First-principles data

CaZnAl2 (space group No. 166)
functional: AM05
E_form: -0.10 eV atom⁻¹

BaHN (space group No. 107)
functional: DFT (PBEsol)
E_form: -0.69 eV atom⁻¹
expt.: BaHN (Fm-3m): formation enthalpy -53.8 kcal/mol (298 K)

B3PAsSb (space group No. 156)
functional: DFT (r2SCAN)
E_form: 0.02 eV atom⁻¹

Nb6Al2InC3 (space group No. 8)
functional: r2SCAN+SOC
remark: doubtful: it includes the strain energy of another functional's geometry
E_form: -0.59 eV atom⁻¹

CuInSSe (space group No. 9)
functional: PET-OMAD-S (machine-learned potential)
E_form: -0.45 eV atom⁻¹

Ba2Cu2HfSeS4 (space group No. 12)
functional: DFT (r2SCAN)
E_form: -1.64 eV atom⁻¹

LiSrP (space group No. 194)
functional: MACE-MPA-0 (machine-learned potential)
E_form: -0.98 eV atom⁻¹

B4AlPSb4 (space group No. 160)
functional: DFT (r2SCAN)
E_form: 0.29 eV atom⁻¹